[r²SCAN] interstitial Pt in amorphous Ta50C25N25, relaxed from the largest voids, site-averaged (remark: a learned potential made the glass): atoms-in-molecules (AIM) charge on Pt in its relaxed site = -0.89 e, VB(Pt), relaxed site = 19.7 Å^3, magnetic moment on Pt at its relaxed site = 0 μ_B, separation of the platinum atom from its closest neighbor in the relaxed state = 2.18 angstrom
[r²SCAN] Pt-for-Ru substitution in amorphous Ru46W28N26, unweighted average over sites (remark: a learned potential made the glass): Bader partial charge of platinum = -0.54 e, atomic volume of Pt from Bader analysis = 16.9 Å^3, local magnetic moment of Pt = 0 μ_B, shortest interatomic distance from Pt = 2.17 angstrom
[r²SCAN] extra Pt atom in FSG dielectric (SiOF) (7% F), for q = -1, averaged over cells with only the lowest-energy site of each counted (remark: the glass is a bond-switching model): Bader partial charge of platinum = -0.68 e, total spin magnetic moment = 1 μ_B
[r²SCAN] interstitial Pt in amorphous Ta40W35Si25, relaxed from the largest voids, site-averaged (remark: a learned potential made the glass): atoms-in-molecules (AIM) charge on Pt in its relaxed site = -1.77 e, VB(Pt), relaxed site = 20.6 Å^3, magnetic moment on Pt at its relaxed site = 0 μ_B, separation of the platinum atom from its closest neighbor in the relaxed state = 2.38 angstrom
[r²SCAN] interstitial Pt in amorphous Hf41Si11N48, relaxed from the largest voids, site-averaged (remark: a learned potential made the glass): net Bader charge on Pt at the saddle point of the lowest-barrier jump = -1.39 e, Bader atomic volume of Pt at the saddle point of the lowest-barrier jump = 27.1 Å^3, magnetic moment of Pt at the saddle point of the jump with the lowest migration barrier = 0 μ_B, dNN(Pt) at the saddle point of the lowest-barrier hop = 2.31 angstrom
[r²SCAN] cubic Ni3Si [Pm-3m, cubic], additional atom of platinum, on a Ni site, having kicked out the Ni atom: partial charge on platinum from Bader analysis = -0.84 e, magnetic moment on the Pt atom = 0.02 μ_B, relaxation volume ΔV_rel = 24.3 Å^3, minimum Pt-Ni distance = 2.55 angstrom, minimum Pt-Si distance = 2.55 angstrom
[r²SCAN] hexagonal CW [P-6m2, hexagonal], platinum hopping between interstitial positions: Bader charge on Pt in the most stable configuration = -0.78 e, μ(Pt) in the lowest-energy state = 0 μ_B, ΔV_rel (ground state) = 21.1 Å^3, minimum Pt-C distance in the ground state = 1.99 angstrom, minimum Pt-W distance in the ground state = 2.37 angstrom
[r²SCAN on r²SCAN+rVV10 geometries] bare Pt(111), surface Pt atom (bonded to H and 9 Pt; 0.2 Å above the adsorbate-free surface's top heavy atom) beside reacted HBr (split into Br (on Pt) and H (on Pt)), coverage 0.94 per nm² (remark: other products may be lower): Q_Bader of Pt (ground state) = -0.04 e, Bader charge of Pt with the core hole (hole charge included) = -0.03 e
[r²SCAN] hexagonal NNb [P-6m2, hexagonal], platinum hopping between interstitial positions: QTAIM (Bader) net atomic charge of Pt at the saddle point = -0.46 e, local magnetic moment on Pt in the transition state = 0 μ_B, defect relaxation volume in the saddle-point configuration = 30.3 Å^3, minimum Pt-N distance at the transition state = 1.92 angstrom, minimum Pt-Nb distance at the transition state = 2.31 angstrom